DFT results

Compound, Space group, System, Method, Result
tetragonal Sn2HgBi2 intermetallic, P4/mbm, "(100) surface, 12.9 Å film", hybrid DFT (HSE06), density of states N(E) averaged over approximately EF ± 0.2 eV 0.237 states/eV per atom
cubic holmium antimonide HoSb (110) surface, Fm-3m, 4.3 Å film, DFT-PBEsol, magnetization M 1.92 μB/atom